First-principles data

Compound; System; Functional; Remark; eQV_zz/h for ³⁵Cl [MHz]; Voronoi spin population of the atom [electrons]
sapphire (Al2O3); (Cl_O–Cl_O) defect complex, charge +1, spin 1/2, about C1 symmetry, nucleus: Cl with 3 Al at 2.13 to 2.31 Å, part of the defect, 2.79 Å from the atom with the most spin; DD-PBE0 on HSE06 geometries; this charge is never the stable one; -14.0; 0.000